| compound | symmetry | theory | formation energy [eV/atom] |
|---|---|---|---|
| LaGaSe2 | Pm | r2SCAN+rVV10 | -1.61 |